{"formula": "Sn₃AgBa", "sg": "I4mm", "xc": "r²SCAN", "volume per atom [Å^3/atom]": 29}
{"formula": "InSeBr", "sg": "R3m", "xc": "the Wannier-Mott model (on r2SCAN's masses and permittivity)", "exciton Bohr radius (Wannier-Mott model) [Å]": 17.6, "excitonic binding energy EB from the Mott–Wannier model [eV]": 0.076}
{"formula": "MoThSi", "sg": "P4/nmm", "xc": "r2SCAN+rVV10", "D_calc [g/cc]": 9.39, "decomposition energy (negative if stable) [meV/atom]": 114, "E_coh per atom [eV atom⁻¹]": 6.14, "density of states at the Fermi level [per eV per atom]": 0.79}
{"formula": "Cu3Au-type Rh₃Hf", "xc": "r²SCAN", "hyperbolic window width ΔE [eV]": 0.00, "C*ab": 20, "perceptual lightness L*": 77, "CIELAB red–green component": 20, "CIELAB b*": 0.00, "lowest plasma energy Ep over electric-field directions [eV]": 6.14}
{"formula": "CaS₂C₂N₂", "sg": "P4₂/nmc", "xc": "r2SCAN+rVV10", "formation energy from the elements [eV atom⁻¹]": -0.5}
{"formula": "quadruple perovskite CaCu3Mn4O12", "sg": "Im-3", "xc": "r2SCAN+U, harmonic", "lowest q = 0 optical phonon wavenumber at the r2SCAN+U level (negative for an unstable mode) [cm^-1]": 146, "max. phonon frequency at q = 0 (r2SCAN+U, without NAC) [cm^-1]": 680, "wavenumber of the softest cell-doubling mode from r²SCAN+U (negative when imaginary) [cm^-1]": 132, "largest imaginary phonon frequency (r2SCAN+U, reported as negative, 0 if none) [cm^-1]": 0, "maximum phonon frequency ω_max calculated with r²SCAN+U [cm^-1]": 707, "average phonon frequency (r2SCAN+U) [cm^-1]": 384}
{"formula": "ReMoO₆", "sg": "P4/mmm", "xc": "r²SCAN", "a* − b*": 12}
{"formula": "KHgCl", "sg": "Cmcm", "case": "wavelength: 633, thickness: 10", "xc": "r²SCAN", "CIELAB b*": -5, "C*ab": 7, "integrated solar absorptance A_sol of an optically flat surface [%]": 72, "visible light transmittance of a film 10 nm thick [%]": 47, "hyperbolic window width ΔE [eV]": 0.61, "absolute reflectance anisotropy between polarizations at 633 nm [points]": 22}
{"formula": "Be₂RuNi", "sg": "Fm-3m", "xc": "phonons alone in PBEsol, at 300 K", "electron MFP at 300 K [nm]": 6.3}
{"formula": "ZnBaO₂", "sg": "P3₁21", "xc": "r²SCAN", "calculated minimum direct band gap [eV]": 2.88}
{"formula": "TlPO₃", "sg": "P-42₁c", "xc": "HSE", "calculated minimum direct band gap [eV]": 4.83, "bandgap calculated with spin–orbit coupling (SOC) [eV]": 4.48}
{"formula": "RaBa", "sg": "Fd-3m", "xc": "GGA-PBEsol", "logarithmic average phonon frequency ω_log [meV]": 4.3, "twice the first moment of the Eliashberg function α²F(ω) [meV²]": 8}
{"formula": "Au₂Mg₃", "sg": "P4/mbm", "xc": "r²SCAN", "calculated VBM–CBM gap [eV]": 0.0}
{"formula": "PN", "sg": "Pnma", "xc": "HSE", "volume per atom [Å^3/atom]": 15}
{"formula": "BaCs₃SbTe", "sg": "P3m1", "case": "element: Ba", "xc": "r2SCAN, harmonic", "r2SCAN-calculated lowest optical vibrational frequency at Γ (minus sign for imaginary modes) [cm^-1]": 39, "largest vibrational wavenumber at the Brillouin-zone centre (r2SCAN, LO shift omitted) [cm^-1]": 101, "r2SCAN frequency of the softest cell-doubling mode (imaginary shown as negative) [cm^-1]": 17, "softest unstable phonon frequency calculated with the r2SCAN functional (negative, or 0 if there is none) [cm^-1]": 0, "highest r2SCAN phonon frequency [cm^-1]": 118, "mean vibrational frequency from the r²SCAN functional [cm^-1]": 59}
{"formula": "GaAgCs₂F₆", "sg": "P-3m1", "xc": "HSE", "calculated minimum direct band gap [eV]": 4.92}
{"formula": "WSnCu₆Se₈", "sg": "F-43m", "xc": "r²SCAN", "electron effective mass m* [m_0]": 0.14}
{"formula": "ScNaCl₄", "sg": "P2/m", "xc": "HSE06+D3", "calculated VBM–CBM gap [eV]": 4.7}
{"formula": "scotlandite (PbSO₃)", "xc": "r²SCAN", "electron effective mass m* [m_0]": 0.76}
{"formula": "Mo₂TiNa₂O₉", "sg": "P3c1", "xc": "r²SCAN", "net magnetic moment μ [Bohr magnetons per atom]": 0.0}
{"formula": "InBiRb₂Br₆", "sg": "P-1", "xc": "r2SCAN+rVV10", "formation energy from the elements [eV atom⁻¹]": -1.3}
{"formula": "LuGa3", "sg": "Pm-3m", "xc": "r2SCAN, from the optical spectrum", "conduction-electron plasma energy [eV]": 7.45}
{"formula": "Al₂Mg₂Se₅", "sg": "P-3m1", "xc": "G₀W₀@r2SCAN", "smallest direct quasiparticle gap from G0W0 on top of r2SCAN [eV]": 2.80, "difference between the direct and fundamental band gaps (G0W0 from r2SCAN) [eV]": 0.00}
{"formula": "Ti2O3(SO4)", "sg": "F222", "xc": "r2SCAN+rVV10", "maximum phonon frequency ω_max at the Gamma point (no NAC) [cm^-1]": 1120, "frequency of the most intense Raman mode in the 120–400 cm⁻¹ range [cm^-1]": 191, "scattering efficiency S of the strongest band at Raman shifts from 120 to 400 cm⁻¹ [10⁻⁹ per cm and steradian]": 156.0, "Raman efficiency summed over all non-longitudinal modes between 120 and 400 cm⁻¹ [10⁻⁹ per cm and steradian]": 319.8, "Raman area ratio A_peak/A_total (strongest peak within 120–400 cm⁻¹ over full spectrum) [%]": 2}